DFT results

clean (100) surface of germanium with p(2×2) ordering of buckled dimers, Si atom (bonded to H and 3 C) of intact adsorbed SiHMe3, coverage 0.78 per nm² / r2SCAN+rVV10 / r(Si-H) 1.56 angstrom / length of the shortest silicon–carbon bond 1.85 angstrom / longest Si–C bond length 1.86 angstrom / height h above the top non-H atom of the adsorbate-free slab 2.2 angstrom
hydroxylated wurtzite ZnO(0001) (5.6 bridging OH/nm²), Si atom (bonded to H and 3 Cl, and to O of the surface) of intact adsorbed SiHCl3, coverage 0.92 per nm² / r2SCAN+rVV10 (remark: the slab has an unscreened polarization field; at best metastable, as a reacted form is lower; a bond of the surface opens) / r(Si-H) 1.47 angstrom / length of the shortest silicon–chlorine bond 2.19 angstrom / longest Si–Cl bond length 2.24 angstrom / Si–O(surf) bond length 1.71 angstrom / height h above the top non-H atom of the adsorbate-free slab 1.8 angstrom